| compound | space group | system | theory | result |
|---|---|---|---|---|
| CoNi | Pmma | - | GGA-PBEsol | ħω_p (majority spin) 5.4 eV; majority-spin density of states at the Fermi level 0.15 per eV per atom; majority-spin electron–phonon coupling constant λ 0.068; electron–phonon transport coupling constant λtr for majority-spin carriers 0.067; minority-spin plasma energy 3.3 eV; N(EF) for minority spin 0.77 per eV per atom |
| FeTaMoO6 | P4_2nm, no. 102 | - | r2SCAN+U | average on-site force constant of Fe 151 N/m; average on-site force constant of Ta 413 N/m; average on-site force constant of Mo 462 N/m; average on-site force constant of O 215 N/m |
| Ca5Sn2P6 | Pbam, no. 55 | evaluated at temperature T = 300 K | r²SCAN | cubic anharmonicity of the forces at classical thermal amplitudes as a percentage of the harmonic term 19; percentage share of four-phonon interactions in the scattering of heat-conducting phonons 6; percent of lattice heat conduction due to interband phonon tunneling 11 |
| Rb2TeSe4 | C2/m | - | r2SCAN and r2SCAN+rVV10 | ωLO,max 256 cm^-1 |
| zircon-type BVO | - | - | r²SCAN | Fröhlich effective mass for holes 0.92 m0; Fröhlich effective mass for electrons 2.3 m0 |
| sodium sulphide | Pnma, no. 62 | positive charge carriers (holes) | r2SCAN+SOC | absolute Seebeck coefficient S(T = 600 K) at doping level N = 1e+18 cm⁻³ 778 μV/K; absolute Seebeck coefficient S(T = 600 K) at doping level N = 1e+19 cm⁻³ 580 μV/K; absolute Seebeck coefficient S(T = 600 K) at doping level N = 1e+20 cm⁻³ 385 μV/K; absolute Seebeck coefficient S(T = 600 K) at doping level N = 1e+21 cm⁻³ 208 μV/K |
| CaMg2As2 | P-3m1, no. 164 | - | r²SCAN | distance between the nearest magnesium and arsenic atoms 2.64 Å; distance between the nearest calcium and arsenic atoms 3.08 Å |
| SrCaMgAsP | Cmc2_1, no. 36 | electrons as charge carriers | HSE06+SOC | peak thermoelectric power factor per relaxation time at 300 K 3.8 ×10¹⁰ W/(m K² s); peak thermoelectric power factor per relaxation time at 600 K 12 ×10¹⁰ W/(m K² s); peak thermoelectric power factor per relaxation time at 900 K 24 ×10¹⁰ W/(m K² s) |
| In2WO4 | P-3m1 | In 3d5/2 core level | HSE | EB measured from E_VBM 441.61 eV |
| BaLaMnNbO6 | P1 | - | r2SCAN+U and HSE06 | longitudinal e_max 1.58 C/m²; maximum longitudinal piezoelectric coefficient d33* 10.7 pC/N; largest shear component of the piezoelectric strain tensor 12.1 pC/N; unsigned hydrostatic piezo coefficient dh 6.4 pC/N; longitudinal g_max 34.3 mV m/N; highest electromechanical coupling constant K² (thickness mode) 4.1 % |
| HgGa2Se2 | R-3m, no. 166 | - | r2SCAN+SOC | intrinsic Seebeck coefficient at 900 K -164 μV/K |
| In6TeO12 | R-3, no. 148 | - | r²SCAN | electron Fröhlich coupling constant 1.18; polaron binding energy E_pol (electron) 70 meV; polaron mass for electrons 0.26 m0; effective LO phonon energy ħω_LO 58 meV |
| 3R-molybdenum diselenide | - | - | r2SCAN+rVV10 and r2SCAN | longitudinal e_max 0.54 C/m²; maximum longitudinal piezoelectric coefficient d33* 3.8 pC/N; largest shear component of the piezoelectric strain tensor 7.7 pC/N; unsigned hydrostatic piezo coefficient dh 1.9 pC/N; longitudinal g_max 34.7 mV m/N; highest electromechanical coupling constant K² (thickness mode) 1.1 % |
| praseodymium(III) arsenate | I4_1/a, no. 88 | positive charge carriers (holes) | HSE | absolute Seebeck coefficient S(T = 300 K) at doping level N = 1e+18 cm⁻³ 769 μV/K; absolute Seebeck coefficient S(T = 300 K) at doping level N = 1e+19 cm⁻³ 570 μV/K; absolute Seebeck coefficient S(T = 300 K) at doping level N = 1e+20 cm⁻³ 373 μV/K; absolute Seebeck coefficient S(T = 300 K) at doping level N = 1e+21 cm⁻³ 184 μV/K |
| Na2PdF4 | P2_1/c, no. 14 | - | r²SCAN | mean phonon frequency ⟨ω⟩ for Na atoms 200 cm^-1; mean phonon frequency ⟨ω⟩ for Pd atoms 186 cm^-1; mean phonon frequency ⟨ω⟩ for F atoms 287 cm^-1 |
| gamma-triphosphorus pentanitride | - | positive charge carriers (holes) | r2SCAN+SOC | peak thermoelectric power factor per relaxation time at 300 K 22 ×10¹⁰ W/(m K² s); peak thermoelectric power factor per relaxation time at 600 K 49 ×10¹⁰ W/(m K² s); peak thermoelectric power factor per relaxation time at 900 K 75 ×10¹⁰ W/(m K² s) |